crystal, system, functional, "r_min(Cr–O), charge state q = 0 [angstrom]", chromium displacement from the lattice site in the 0 charge state [angstrom], "r_min(Cr–O), charge state q = -1 [angstrom]", chromium displacement from the lattice site in the -1 charge state [angstrom]
YAG garnet, "point defect Cr(Al), on the 16a site with 6 O neighbours at a mean 1.92 Å", r²SCAN, 1.99, 0.00, 2.04, 0.00